## ruthenium (Ru) [P63/mmc], ordered alloy with Ca on 1 of 16 Ru sites, electrically neutral P-6m2 cell of Ru15Ca, tensile test along [0001], fully relaxed apart from the imposed strain
DFT-r2SCAN results
remark: run without spin, though a magnetic state lies lower at the highest stress
E_strain at tensile strain ε = 15%: 245.7 meV/atom
E_strain at tensile strain ε = 17.5%: 303.4 meV/atom
E_strain at tensile strain ε = 20%: 360.0 meV/atom